{"compound": "monoclinic Al₃Ga₂Sc₃N₈", "space_group": "Cm", "method": "r2SCAN", "volume [Å³/atom]": 9.8}
{"compound": "tetragonal CuPt₄Ta₂Ti₃", "space_group": "P4mm", "method": "PBE", "density of states within about 0.2 eV of the Fermi level [states/eV per atom]": 0.988}
{"compound": "trigonal Hg₃SSe₂", "space_group": "P3̄m1", "system": "on the lattice of Cd3SSe2", "method": "r2SCAN+D4", "remark": "doubtful", "density of states within about 0.2 eV of the Fermi level [states/eV per atom]": 0.416}
{"compound": "MgCdSSe", "space_group": "P3m1", "system": "-0.8% biaxial strain in the (10-10) plane", "method": "SevenNet-l3i5 (machine-learned potential)", "volume [Å³/atom]": 26.3}
{"compound": "trigonal Bi₂Pb₂Te₅", "space_group": "P3̄m1", "method": "rVV10", "formation energy [eV/atom]": -0.25, "experiment": "formation enthalpy -225 kJ/mol"}
{"compound": "orthorhombic NiPdSi₂", "space_group": "Pmn2₁", "system": "+0.5% uniaxial strain along [001]", "method": "MACE-MPA-0 (machine-learned potential)", "volume [Å³/atom]": 13.5}
{"compound": "orthorhombic V₂Fe₂MnO₈", "space_group": "Cmce", "method": "PBE+U", "magnetic moment [μB/atom]": 0.23}
{"compound": "NbRuCoAl", "space_group": "P4mm", "method": "PBEsol", "formation energy [eV/atom]": -0.43}
{"compound": "monoclinic Ta₂F", "space_group": "C2/m", "method": "r2SCAN", "formation energy [eV/atom]": -0.93}
{"compound": "W2Mo2S3Te5", "space_group": "Pm", "system": "+1.5% uniaxial strain along [100]", "method": "GW (G0W0@PBE)", "calculated smallest direct gap [eV]": 1.364}
{"compound": "NaSnFe2F9", "space_group": "C2/c", "method": "r2SCAN", "largest spin moment on one atom [μB]": 4.260}
{"compound": "tetragonal AlTiN₂", "space_group": "P4̄m2", "system": "on the lattice of GaAlN2", "method": "PBEsol", "mean distance to the nearest neighbour [Å]": 1.909, "mean distance from the Ti site to its 4 nearest neighbours [Å]": 1.947}